- near-interface As_Ga in the Al2O3/As-terminated In0.5Ga0.5As(001) system, depth 5.5 Å in the In0.5Ga0.5As, upper As-terminated (001) face against Al2O3, interface 1: DFT-HSE06 (remark: one site in one model; shallow levels aren't counted) most stable defect charge state with the Fermi energy at the valence-band maximum of In0.5Ga0.5As 2 e, stable charge q at the In0.5Ga0.5As conduction-band edge Fermi level position 0.00 e